Formula & Space group & Case & Theory & Result \\
\hline
AgLuTe$_{2}$ & P$\bar{4}$n2 & - & DFT-r2SCAN & volume 29.4 Å³ per atom \\
RbCuTe$_{2}$ & P4/nmm & - & r2SCAN+rVV10 & energy of formation -0.57 eV per atom \\
CsNbWN4 & #173 & - & DFT-r2SCAN & density 5.15 g/cm³; energy above competing phases -21 meV/atom; cohesive energy 5.70 eV/atom \\
K$_{3}$(CO$_{3}$)F & R3m & - & DFT-HSE06 & theoretical least direct gap 5.82 eV \\
anticotunnite Cs$_{2}$Se & - & - & DFT-HSE06 & theoretical least direct gap 2.76 eV \\
K$_{2}$ZnTiSe$_{4}$ & C2 & - & r2SCAN+rVV10 & density 3.67 g/cm³; energy above competing phases 5 meV/atom; cohesive energy 3.69 eV/atom \\
ScZrSi$_{2}$ & Amm2 & - & DFT-r2SCAN & density 4.48 g/cm³; energy above competing phases 11 meV/atom; cohesive energy 5.68 eV/atom; states at Fermi level 0.38 per eV per atom \\
ZrGeTe3Se & P21/m & - & r2SCAN+rVV10 & hole mass in the heaviest direction 2.99 mₑ; holes' distance to the next band at their edge 0.06 eV; electrons' least distance to the next band, among the states near their edge 0.49 eV; holes' least distance to the next band, among the states near their edge 0.00 eV; distance from the electrons' edge to the other spin's 0.00 eV; distance from the holes' edge to the other spin's 0.00 eV \\
K5Hg3 & P63/mcm & - & r2SCAN+rVV10 & theoretical band gap 0.00 eV \\
HfSb & P213 & - & r2SCAN, from the optical spectrum & plasma energy of the free electrons 4.10 eV \\
Y$_{3}$AsS$_{2}$ & Immm & wavelength: 633, thickness: 200 & DFT-PBEsol & redness a* 4; yellowness b* -15; chroma C* 16; share of sunlight that a flat surface absorbs 44 %; transmittance of daylight through a film 200 nm thick 3 %; width of the hyperbolic range of photon energy 0.00 eV \\
KNaCeTeO$_{6}$ & R3 & - & r2SCAN+rVV10 & volume 15.3 Å³ per atom \\